Simulation summary

1. NiVF₆ in R3̄: DFT (r2SCAN) (remark: not the ground state) calculated density 3.917 g/cc, average nearest-neighbor distance 1.866 Å, unit-cell edge length a 4.962 Å, length of lattice vector c 13.34 Å, mean bond length between the V site and its 6 nearest neighbours 1.849 Å
2. La₃MoO₆ in R3̄: DFT (r2SCAN) (remark: not the ground state) calculated density 6.205 g/cc, average nearest-neighbor distance 2.221 Å, unit-cell edge length a 10.15 Å, length of lattice vector c 10.94 Å, average distance between La and its 6 nearest neighbours 2.437 Å
3. In₂Al₂NAs₃ in P3m1: DFT (r2SCAN) calculated density 4.880 g/cc, average nearest-neighbor distance 2.357 Å, unit-cell edge length a 3.961 Å, length of lattice vector c 13.08 Å, mean bond length between the As site and its 4 nearest neighbours 2.486 Å
4. Ir₅RhSi₄ in C2/m: DFT (r2SCAN) calculated density 13.91 g/cc, average nearest-neighbor distance 2.411 Å, unit-cell edge length a 12.33 Å, b-axis length 3.987 Å, length of lattice vector c 6.896 Å, β angle of the conventional unit cell 124.0 °
5. LuTi₂Al₄ in I4/mmm: DFT (r2SCAN) calculated density 5.032 g/cc, average nearest-neighbor distance 2.714 Å, unit-cell edge length a 6.799 Å, length of lattice vector c 5.406 Å, average distance between Al and its 9 nearest neighbours 2.808 Å
6. CaB2ZrS3O3 in P1: DFT (r2SCAN) calculated density 3.218 g/cc, average nearest-neighbor distance 1.677 Å, unit-cell edge length a 5.083 Å, b-axis length 5.413 Å, length of lattice vector c 6.772 Å, mean bond length between the Ca site and its 12 nearest neighbours 2.957 Å
7. TiVMoRu in F-43m: DFT (r2SCAN) calculated density 8.579 g/cc, average nearest-neighbor distance 2.649 Å, unit-cell edge length a 6.118 Å, mean bond length between the Ru site and its 8 nearest neighbours 2.649 Å
8. ordered In₂Se₂.₅S₀.₅ in Cm: r²SCAN+D3(BJ) calculated density 5.778 g/cc, average nearest-neighbor distance 2.609 Å, unit-cell edge length a 18.92 Å, b-axis length 3.907 Å, length of lattice vector c 6.927 Å, β angle of the conventional unit cell 96.06 °
9. Rh₃AgGa₂ in P2/m: DFT (r2SCAN) calculated density 10.85 g/cc, average nearest-neighbor distance 2.577 Å, unit-cell edge length a 4.396 Å, b-axis length 2.990 Å, length of lattice vector c 6.833 Å, β angle of the conventional unit cell 108.7 °
10. Al₄NP₂As in Pm: DFT (r2SCAN) calculated density 2.986 g/cc, average nearest-neighbor distance 2.154 Å, unit-cell edge length a 6.042 Å, b-axis length 3.692 Å, length of lattice vector c 6.453 Å, β angle of the conventional unit cell 90.34 °
11. ordered Zn₀.₇₅Hg₀.₂₅Te in R3m: DFT (r2SCAN) calculated density 6.233 g/cc, average nearest-neighbor distance 2.667 Å, unit-cell edge length a 4.397 Å, length of lattice vector c 43.30 Å, mean bond length between the Zn site and its 4 nearest neighbours 2.668 Å
12. LiBiS in P2₁/m: r²SCAN+rVV10 calculated density 5.644 g/cc, average nearest-neighbor distance 2.503 Å, unit-cell edge length a 4.576 Å, b-axis length 4.528 Å, length of lattice vector c 7.042 Å, β angle of the conventional unit cell 90.63 °